First-principles data

rev-vdW-DF2 run on solid La(C5HMe4)3 (C5HMe4 has SMILES Cc1c(C)c(C)[cH-]c1C), molecular crystal, space group R-3, 2 formula units per primitive cell, hypothetical packing copied from the Ce analogue (remark: this method missed its lab check on differences between like compounds; probably too high, as the crystal has no thermal expansion or disorder) finished: entropy change from crystal to vapour at 298 K and a pressure of 1 bar = 238 J/(mol K)
HSE06 on r2SCAN geometries run on amorphous In-Ga-O with In:Ga = 1:5, O atom (bonded to 1 In and 2 Ga; 3.04 Å from the defect) at an O vacancy (charge +2; the missing O was bonded to 3 Ga; nearest metals Ga at 1.8 Å, Ga at 2.0 Å, Ga at 2.3 Å, Ga at 2.5 Å and Ga at 3.2 Å) (remark: such values missed their lab check; a learned potential made the glass; includes a lasting rearrangement of the glass) finished: ¹⁷O NMR quadrupolar coupling parameter C_Q = 3.83 MHz
DFT-PBEsol run on OH-terminated amorphous SiO2 (4.1 OH nm⁻²), band of the symmetric Si-O stretch of OH bonded to Si (one mode per cell) at the reacting site before the step O-H* + (O)2Hf(C5H5)(NMe2)* → (O)3Hf(C5H5)* + HNMe2 (earlier: HfCp(NMe2)3 binds at O-H and loses NMe2 as HNMe2, then the grafted group loses NMe2 as HNMe2 to another O-H), 1.5 nm² cell (remark: not checked against measurements; one small patch, and a learned potential made the glass) finished: IR intensity per cell from the dynamic dipole normal to the surface = 10 km/mol
DFT-r2SCAN run on Mo atom inserted into amorphous GeS2, charge +2, mean over cells' lowest sites (remark: a learned potential made the glass; the guest binds to a flaw of the glass in some cells; charge or spin leaves the guest in some cells; an electronic state is unsure) finished: Bader charge on the Mo atom = 1.46 e, net magnetic moment (spin) = 2 Bohr magnetons
DD-r2SCAN run on β-Ga2O3 (space group C2/m), S on O's site next to a vacancy of Ga, on the Ga site with 4 O neighbours at a mean 1.84 Å and the O site with 4 Ga neighbours at a mean 2.01 Å, net spin 1 μB at charge +2 and 0 μB at charge +1, in a metastable form at charge +2 and +1 (remark: it has rearranged away from the named sites; one charge is never the lowest (negative U); the same atoms are lower as another defect) finished: transition level ε(2+/+) measured from the VBM = 2.37 eV, transition level ε(2+/+) measured down from the CBM = 3.17 eV
optB88-vdW//rev-vdW-DF2 run on RuAl(110) slab, Al/Ru-terminated, with adsorbed atomic O (remark: the same calculation in rev-vdW-DF2 missed its lab check) finished: reaction energy of formation from gaseous H2O and gaseous H2 = -0.87 eV
DFT-r2SCAN run on a-InGaZnO (In:Ga:Zn = 1:1:2), In atom (bonded to 5 O; 2.72 Å from the defect) at interstitial H (charge -1; as a hydroxyl; nearest metals Zn at 2.5 Å, Zn at 2.6 Å, Zn at 2.6 Å, Zn at 2.6 Å and In at 2.7 Å) (remark: not checked against measurements; a learned potential made the glass; it may ionize in a larger cell; metals trap two of the electrons, and in HSE06 such forms are almost never as stable as charge +1; includes a lasting rearrangement of the glass; without the cell's charged background, about 0.2 eV higher per unit of positive charge; with the core hole its sign may differ) finished: initial-state contribution to the In 1s binding energy shift from the average over In atoms in the defect-free film = 0.07 eV, initial-state ΔBE(In 1s) vs. the same atom without the defect = -0.02 eV
BEEF-vdW on rev-vdW-DF2 geometries run on 4H-SiC(0001):OH, with a 1:1 ratio of OH to top-layer Si atoms, ordered monolayer of the silanetriol C10H7F17O3Si (O-H* + R-Si(OH)3 → O-Si(OH)2R* + H2O, R = 1H,1H,2H,2H-perfluorodecyl) (remark: this kind of calculation missed its lab check; on the hexagonally stacked one of this polytype's two terraces; the silanes aren't cross-linked; at one density or more, the reference surface relaxed to a lower form) finished: SAM packing density with the lowest energy per adsorbate (2.44 vs 3.05 vs 3.49) = 2.44 molecules/nm²
DFT-HSE06 run on Si, Pt_i center, net spin 1 μB at charge +1 and 0 μB at charge 0 (remark: such energies were too low in their lab check) finished: photon energy of vertical emission on electron capture at charge +1, if radiative = 1.00 eV, vertical optical transition energy for hole ionization at q = +1 = 0.14 eV
PBEsol ΔSCF on r2SCAN+rVV10 geometries run on pristine molybdenum (110) substrate, C atom (bonded to 2 H and C, and to 3 Mo of the surface; one of 2 alike) of intact adsorbed (2,4-dimethylpentadienyl)(ethylcyclopentadienyl)ruthenium, coverage 0.89 per nm² (remark: its lab check passed, but had no case like this; partly dissociated, with a bond stretched by over 18%) finished: C 1s BE (vs. EF, one-point calibration to experiment) = 284.48 eV
LAK on r2SCAN geometries run on amorphous form of In2O3, O atom (neighbours In at 2.15 Å (which has 6 O), In at 2.16 Å (5 O), In at 2.19 Å (5 O), In at 2.33 Å (4 O); 2.47 Å from the defect) at an O vacancy holding two H (charge 0; as two H on metals; the missing O was bonded to 4 In; nearest metals In at 2.0 Å, In at 2.2 Å, In at 2.3 Å, In at 2.4 Å and In at 3.3 Å) (remark: such values missed their lab check; a learned potential made the glass) finished: ¹⁷O NMR quadrupolar coupling parameter C_Q = 2.38 MHz, EFG asymmetry parameter η = 0.37
DD-PBE0 on HSE06 geometries run on alpha-Al2O3 (space group R-3c), Hf on Al's site next to Zn on Al's site, charge +1, spin 1/2, about C1 symmetry, nucleus: O with 3 Al at 1.84 to 1.94 Å and 1 Zn at 1.91 Å, 3.08 Å from the atom with the most spin (remark: HSE06, which gave the structure, may spread the hole too far) finished: Fermi contact hyperfine coupling a_iso of ¹⁷O = -5.31 MHz, anisotropic part b of the ¹⁷O hyperfine interaction (A∥ = a_iso + 2b) = -10.1 MHz, ¹⁷O quadrupole coupling constant = 2.27 MHz, site spin magnetisation (Voronoi-cell integration) = 0.056 electrons
BEEF-vdW on rescaled rev-vdW-DF2 geometries run on Ni-for-Si substitution at one site 5.4 Å below the Si-terminated C49-TiSi2(021) surface, axes a < c < b (remark: the same calculation in rev-vdW-DF2 missed its lab check on pure metals; the real surface would probably be partly covered by its own adatoms; not fully relaxed) finished: substitution energy E_sub (Ni from FM bulk Ni, Si to bulk Si) = 0.52 eV
DFT-r2SCAN run on MgZnO2 (Pmc21) with Sb on 12.5% of the Zn sites (2.6×10²¹ cm⁻³), ordered alloy, periodic array of neutral dopants, at the undoped r2SCAN lattice, site symmetry m, no spin-orbit coupling (remark: not checked against measurements; the host is distorted throughout the cell; another form is close in energy, and other methods may prefer it) finished: computed mean position of the majority-spin Sb p level in the band gap with respect to the valence band top = 3.03 eV, computed lower band edge of the majority-spin Sb p defect band within the gap, above EV = 2.78 eV, computed E_top of the majority-spin Sb p gap level − E_VBM = 3.18 eV, occupation of the majority-spin Sb-p level between the VBM and CBM = 100 %, share on Sb of the majority-spin Sb p level in the gap = 50 %
r2SCAN+rVV10 run on bilayer of GaSe-type Ga2SSe (Se-Ga-Ga-S from the bottom) on PtSe2 with its upper layer shifted 7/12 of the cell's long diagonal from AbC CbbC stacking, sites lettered from the bottom, anions in capitals, strained to a common lattice, AbC AccA is at 1/3 (remark: not checked against measurements) finished: energy relative to AbC AccA stacking = 5.99 meV per unit cell, d_int (distance between the layers' facing atomic planes) = 3.272 Å, electrostatic potential offset between vacuum plateaus (top minus bottom) = -103.9 mV
LAK on r2SCAN geometries run on a-InGaZnO (In:Ga:Zn = 1:3:6), O atom (bonded to 3 Ga at 1.84 to 1.93 Å), defect-free, quenched sample 6 (remark: such values missed their lab check; a learned potential made the glass) finished: ¹⁷O NMR quadrupolar coupling parameter C_Q = 4.66 MHz
ωB97M-V/C-PCM//B3LYP-D4 run on HF/H3PO4-driven aqueous cleavage of the Si-O bond in the SiO_xN_y model cluster Si(NH2)3-OSiH3, 3 further explicit waters, etchant at 1 mol/L, its parts already together, associative path (remark: this method missed its lab check) finished: relative Gibbs energy of transition state 4 with respect to the separated reactants, Si-O bond forming and H transfer, at 25 °C = -19.8 kJ mol⁻¹, free energy ΔG of the fourth reaction intermediate referenced to infinitely separated reactants (adduct, 25 °C) = -130.6 kJ mol⁻¹, Gibbs energy of the fifth transition state relative to the separated reactants (Si-O breaks and 2 H transfers, 25 °C) = -28.2 kJ/mol, relative free energy of the product complex (PC) at 25 °C, with the sum of the isolated reactants set to zero = -74.4 kJ mol⁻¹
r2SCAN on r2SCAN+rVV10 geometries run on hydroxylated (-111) surface of monoclinic HfO2 with 2.3 terminal and 2.3 bridging OH groups per nm², surface O atom (bonded to 2 Hf, and to Ga of the adsorbate; 0.7 Å below the adsorbate-free surface's top heavy atom) beside the adsorbed product of the step O-H* + O-Ga(OH)2* → (O)2Ga(OH)* + H2O (earlier: GaMe3 binds at O-H and loses Me as CH4, then H2O replaces the grafted group's Me with OH, releasing CH4 (twice)), coverage 0.76 per nm² (remark: the product may have lower forms) finished: Bader effective charge of oxygen in the ground state = -1.27 e, O Bader charge (core-hole state, incl. hole charge) = -0.77 e
DD-r2SCAN run on InP, Tc_In center, in its lowest form at each charge finished: principal value of the isotropic elastic dipole tensor, P, for q = 0 (positive = expansive) = -6.8 eV
DFT-r2SCAN run on Ta2AlC (space group P6_3/mmc, no. 194), F interstitial migration (remark: not checked against measurements) finished: migration energy for three-dimensional diffusion excluding zero-point energy = 8.10 eV, ZPE-corrected migration barrier for 3D diffusion = 8.13 eV
rev-vdW-DF2 run on Al(C2H5)3 adsorbed on Al-terminated γ-TiAl(110) precovered with 6.6 I per nm², 1.37 nm² cell (remark: this method missed its lab check on clean surfaces; the surface itself rearranges; an adsorbed state may be short-lived; it may split as it lands; may include a further rebuilding of the surface; it binds differently on the clean surface) finished: ΔE_ads relative to the clean surface (positive = weaker adsorption) = 0.41 eV
B3LYP-D4/C-PCM run on earliest intermediate in the solution-phase (aqueous) Si-Si bond cleavage of SiF3-Si(OH)3 (silicon cluster model) by F⁻, 3 further explicit waters, etchant at 1 mol/L, associative path; at this point: adduct finished: interatomic distance r(Si-Si) for the bond to the departing group = 2.338 Å
RPBE on r2SCAN geometries run on TaN (space group P-62m, no. 189), Ni diffusing by the vacancy mechanism, on Ta's site, paired with a vacancy of Ta, rich limits set by the pure elements or spontaneous vacancies, ignoring other compounds (remark: the same calculation in r2SCAN missed its lab check; may not be converged with the cell's size; diffusion in real samples may be far faster) finished: activation energy of diffusion with equilibrium vacancies, Ta-rich = 5.32 eV, activation energy of diffusion with equilibrium vacancies, N-rich = 3.35 eV
r2SCAN+rVV10 run on polar orthorhombic (Pca21) HfO2 with Ti on 6.25% of the cation sites, (001) film at +2% biaxial strain, one quasi-random Hf30Ti2O64 cell finished: mean anion polar displacement (fluorite reference) = 0.247 Å
ωB97M-V/C-PCM//B3LYP-D4 run on reaction in which H2PO4⁻ cleaves the Si–O bond of the borosilicate glass model fragment Si(OH)3-OB(OH)2 in an aqueous medium, 3 further explicit waters, etchant at 1 mol/L, associative path (remark: this method missed its lab check) finished: largest free energy barrier at 25 °C measured from the reactants or any preceding minimum = 48.3 kJ mol⁻¹, common logarithm of the transition-state theory (TST) rate per bond per second in 1 molar etchant at 25 °C = 4.3
DFT-r2SCAN run on MgO, Mn_Mg center, net spin 3 μB at charge +2 and 4 μB at charge +1 (remark: such energies were too low in their lab check) finished: photon energy of vertical emission on electron capture at charge +2, if radiative = 2.71 eV, Franck-Condon photoionization energy for electron release from charge +1 = 5.68 eV, vertical optical transition energy for hole ionization at q = +2 = 2.98 eV
rev-vdW-DF2 on r2SCAN+rVV10 geometries run on amorphous WO3 network, reaction W-O + HF → W-F + H-O of one molecule with one W-O bond, at one 1.69 Å bond picked as typical, with the attacked W bonded to 6 O, and the leaving O to 1 W (remark: the same calculation in r2SCAN+rVV10 missed its lab check on reaction energies; a learned potential made the glass; its cells are open ones, with large voids; the search is unsure in glasses with a metal; the attacked bond doesn't fully break) finished: energy of reaction from the separated gas molecule and glass, negative when energetically favored = -0.07 eV
RPBE run on Ga adatom on Fe(100) finished: d(ad–Fe), shortest, most stable site = 2.51 Å, adatom z coordinate at its ground-state site, with the clean surface's topmost atom at z = 0 = 1.35 Å, Bader charge at the most stable site = -0.17 e, absolute value of the Hirshfeld-projected spin moment on the adatom, most stable site = 0.27 Bohr magnetons
r2SCAN-D4//ωB97X-D3(BJ) run on the gas-phase dissociative electron attachment e⁻ + Fe(CO)3(py) → Fe(CO)3⁻ + pyridine, py: pyridine (remark: not checked against measurements; a ground state's spin is unsure) finished: thermochemical onset at 0 K = -0.39 eV
r2SCAN with HSE06 band edges run on LiNbO3-type LiTaO3, substitutional vanadium impurity at the Ta site, with the pure elements as reservoirs (remark: not checked against measurements) finished: energy of defect formation with the Fermi level at the gap centre = 2.62 eV, preferred defect charge q with the electron chemical potential at mid-gap = 0.00 e
RPBE//rev-vdW-DF2 run on the reaction NH3* → NH2* + H* on Ir(211) precovered with 14.6 F per nm², 1.09 nm² cell (remark: not checked against measurements; the layer rearranges into a lower form than its reference; the layer rearranges into a higher form than its reference, and a lower one may exist; the layer has a lower arrangement that the search missed) finished: ΔE_rxn (species adsorbed separately) = 2.31 eV
B3LYP-D4/C-PCM run on the transition state in the aqueous cleavage of the Al-O bond of AlCl2(H2O)-OAl(OH)2(H2O) (a cluster model of Al2O3) by OH⁻, 3 further explicit waters, etchant at 1 mol/L, hydrolysis; at this point: Al-O breaks finished: distance between the central Al and the leaving O = 2.649 Å, magnitude of the imaginary wavenumber = 102 1/cm